Computed values

formula, space group, case, functional, remark, result
(110) double perovskite Ba2LuIrO6 surface, -, "outermost layer 2 O, subsurface Ba2LuIrO2", r2SCAN, -, mean of the two principal surface stresses (tension positive) 0.2 N/m
InAlP2, P-4m2, "silicon on the aluminum site (SiAl), optimal growth conditions for forming the defect", r2SCAN with HSE06 band edges, further charges may be stable, energy of formation for net charge +1 with the electron chemical potential at the VBM -0.86 eV; energy of formation for net charge -1 with the electron chemical potential at the VBM 3.99 eV
Ba2Mg17, R-3m, "(01-12) surface, ending in 2 Mg over Ba and, on the other side, ending in Ba over Mg", r2SCAN, -, mean E_surf 0.76 J/m2; mean tensile surface stress τ (in-plane average) 0.1 N/m
(010) AgZnGaS3 surface, Cm, "outermost layer AgZnGaS3, subsurface AgZnGaS3, from the bulk band edges", r2SCAN, -, electron affinity (EA) 4.37 eV
(10-10) Mg3PdAu2Ga3 surface, P-62m, "outermost layer Mg, subsurface Au", r2SCAN, -, mean of the two principal surface stresses (tension positive) 1.2 N/m
(110) Zn2Ge3O8 surface, C2/m, "outermost layer O, subsurface O and Zn, from the bulk band edges", HSE06, -, valence band maximum below the vacuum level 8.65 eV
Zr3Cu4Ge2, P-62m, "(10-10) surface, ending in Zr over Ge", r2SCAN, -, surface energy σ 1.98 J/m2
Sb2S2.688Se0.312, Pnma, random alloy, r2SCAN+rVV10, -, average Sb–S bond length 2.57 Å; average Sb–Se bond length 2.70 Å
Ca2PdO4, Pbam, neodymium on the calcium site (NdCa), r2SCAN with HSE06 band edges, further charges may be stable; 4f levels left out, (+/0) defect level above the top of the valence band 1.70 eV; donor ionization energy (+/0) 0.74 eV
half-Heusler ScPdBi, -, "pair of Bi_Sc and Sc_Bi antisite defects, charge: 0", r2SCAN, -, energy required to interchange two atoms on nearby lattice sites 4.30 eV
GaTeCl, Pnnm, magnesium on the gallium site (MgGa), r2SCAN+rVV10 with HSE06 band edges, further charges may be stable, "spectral width of the emission at room temperature (e⁻ capture, initial q = 0) 0.61 eV"
(100) indium monoselenide surface, Pnnm, "outermost layer Se, subsurface In and Se", r2SCAN+rVV10, -, surface energy σ 0.56 J/m2